Q: What does DFT (r2SCAN) give for pentacopper silicide (space group C2/m) (lattice parameters set to Cu5Ge values)?
A: The mean distance to the nearest neighbour is 2.517 Å and the mean distance from the Si site to its 12 nearest neighbours is 2.564 Å.

Task: estimate the hybrid DFT (HSE06) result for delafossite silver aluminum oxide (space group R-3m) (ε = -2.4% along [1-100], all other strain components zero).
Answer: mean distance to the nearest neighbour 1.941 Å, shortest distance from Al to its first shell of neighbours 1.890 Å and longest distance from Al to its first shell of neighbours 1.916 Å

Q: What does DFT (r2SCAN) give for WCr3B4 (space group Pc) (ε_biax = +2.4% in the (001) plane, all other strains zero)?
A: The mean distance to the nearest neighbour is 2.025 Å, the shortest distance from W to its first shell of neighbours is 2.255 Å and the longest distance from W to its first shell of neighbours is 2.341 Å.

Task: estimate the DFT (r2SCAN) result for Ga2Ru8TaZr5 (space group P2/m) (ε_biax = +2.4% in the (100) plane, all other strains zero).
Answer: mean distance to the nearest neighbour 2.729 Å, shortest distance from Ta to its first shell of neighbours 2.704 Å and longest distance from Ta to its first shell of neighbours 2.781 Å

Task: estimate the DFT-PBEsol result for Pd9Mn2Zr (space group P4/mmm) (ε = +2.4% along [100], all other strain components zero).
Answer: mean distance to the nearest neighbour 2.738 Å, shortest distance from Pd to its first shell of neighbours 2.700 Å and longest distance from Pd to its first shell of neighbours 2.822 Å

Q: What does DFT (r2SCAN) give for GaIn3Te2S2 (space group F222) (at a pressure of 4.5 GPa)?
A: The mean distance to the nearest neighbour is 2.751 Å.

Task: estimate the DFT (r2SCAN) result for LaCoO3 (space group R-3c) (+1% biaxial strain in the (0001) plane, other dimensions held).
Answer: mean distance to the nearest neighbour 2.038 Å, shortest distance from Co to its first shell of neighbours 1.944 Å and longest distance from Co to its first shell of neighbours 1.944 Å

Task: estimate the DFT (r2SCAN) result for Zr4Co3NiSi4 (space group Pm) (+2.25% shear strain between [010] and [001]).
Answer: mean distance to the nearest neighbour 2.440 Å, shortest distance from Ni to its first shell of neighbours 2.318 Å and longest distance from Ni to its first shell of neighbours 2.533 Å